Simulation summary

Task: estimate the ωB97M-V//ωB97X-D3(BJ) result for gaseous HNC (name: hydrogen isocyanide).
Answer: 2S+1 (ground state) 1

Q: What does ωB97M-V//PBE0-D3(BJ) give for gaseous SiH?
A: The ground-state 2S+1 is 2.

Q: What does ωB97M-V//ωB97X-D3(BJ) give for gaseous Sn(iPr)(NMe2)2⁺ (cation of: bis(dimethylamido)(isopropyl)tin)?
A: The 2S+1 (ground state) is 1.

Q: What does ωB97M-V//ωB97X-D3(BJ) give for gaseous PdH⁻ (anion of: palladium monohydride)?
A: The 2S+1 (ground state) is 1.

Q: What does ωB97M-V//ωB97X-D3(BJ) give for gaseous ZrClBr2⁻ (anion of: dibromochlorozirconium) (remark: a ground state's spin is unsure)?
A: The 2S+1 (ground state) is 3.

Task: estimate the ωB97M-V//PBE0-D3(BJ) result for gaseous Pt(triaz)2 (triaz: 1,3-diisopropyltriazenido).
Answer: ground-state 2S+1 1

Task: estimate the ωB97M-V//ωB97X-D3(BJ) result for gaseous Ru(MeCp) (name: (methylcyclopentadienyl)ruthenium).
Answer: 2S+1 (ground state) 2

Task: estimate the ωB97M-V//ωB97X-D3(BJ) result for gaseous FeMe (name: methyliron).
Answer: 2S+1 (ground state) 4